{"formula": "Tl3Cd2MnF9", "sg": "P-3m1, No. 164", "xc": "hybrid DFT (HSE06)", "computed bandgap energy [eV]": 3.51}
{"formula": "KAuPSe2S", "sg": "C2/m, No. 12", "xc": "hybrid DFT (HSE06)", "computed bandgap energy [eV]": 1.86}
{"formula": "Ti8NiZn3", "sg": "P4/mmm, No. 123", "xc": "DFT (r2SCAN)", "computed bandgap energy [eV]": 0.00}
{"formula": "BaSrLaWO6", "sg": "P-1, No. 2", "xc": "hybrid DFT (HSE06)", "computed bandgap energy [eV]": 1.12}
{"formula": "Na2Ce2Br7", "sg": "Imm2, No. 44", "xc": "r²SCAN+U", "computed bandgap energy [eV]": 0.25}
{"formula": "LiIn2CrF6", "sg": "Fm-3m, No. 225", "xc": "hybrid DFT (HSE06)", "computed bandgap energy [eV]": 3.20}
{"formula": "Ac4GaCl5", "sg": "Immm, No. 71", "xc": "hybrid DFT (HSE06)", "computed bandgap energy [eV]": 0.00}
{"formula": "C11H10ClNO2S", "sg": "P-1, No. 2", "xc": "hybrid DFT (HSE06)", "computed bandgap energy [eV]": 4.65}
{"formula": "Rb2UBr6", "sg": "P21/c", "xc": "hybrid DFT (HSE06)", "computed bandgap energy [eV]": 3.12}
{"formula": "Ra2CuWO6", "sg": "I4/mmm", "xc": "hybrid DFT (HSE06)", "computed bandgap energy [eV]": 3.39}
{"formula": "Ag12Zn3Sn", "sg": "P4/mmm, No. 123", "xc": "DFT (r2SCAN)", "computed bandgap energy [eV]": 0.00}
{"formula": "AgGa5S8", "sg": "P-42m", "xc": "hybrid DFT (HSE06)", "computed bandgap energy [eV]": 2.33}
{"formula": "Cd4TeSe3", "sg": "P-43m, No. 215", "xc": "hybrid DFT (HSE06)", "computed bandgap energy [eV]": 1.40}
{"formula": "BaLaMnS4", "sg": "Cmcm", "xc": "DFT (r2SCAN)", "computed bandgap energy [eV]": 0.00}
{"formula": "Ba2CaAg2", "sg": "P4/mbm, No. 127", "xc": "DFT (r2SCAN)", "computed bandgap energy [eV]": 0.00}
{"formula": "Li4SeS", "sg": "I41/amd, No. 141", "xc": "hybrid DFT (HSE06)", "computed bandgap energy [eV]": 4.02}
{"formula": "Sr10MgRu4O20", "sg": "I4/m, No. 87", "xc": "hybrid DFT (HSE06)", "computed bandgap energy [eV]": 1.05}
{"formula": "BaCu6Te6Se", "sg": "P2, No. 3", "xc": "hybrid DFT (HSE06)", "computed bandgap energy [eV]": 0.21}
{"formula": "LaFeBC", "sg": "P4/nmm", "xc": "hybrid DFT (HSE06)", "computed bandgap energy [eV]": 0.00}
{"formula": "KCaGeCl5", "sg": "C2/c, No. 15", "xc": "hybrid DFT (HSE06)", "computed bandgap energy [eV]": 4.70}
{"formula": "Ti7MoN8", "sg": "Fm-3m", "xc": "hybrid DFT (HSE06)", "computed bandgap energy [eV]": 0.00}
{"formula": "V5B2As", "sg": "I4/mcm, No. 140", "xc": "DFT (r2SCAN)", "computed bandgap energy [eV]": 0.00}
{"formula": "Mn2Pd6B", "sg": "Fm-3m, No. 225", "xc": "DFT (r2SCAN)", "computed bandgap energy [eV]": 0.00}
{"formula": "Al2SnS4", "sg": "Cccm, No. 66", "xc": "DFT (r2SCAN)", "computed bandgap energy [eV]": 2.26}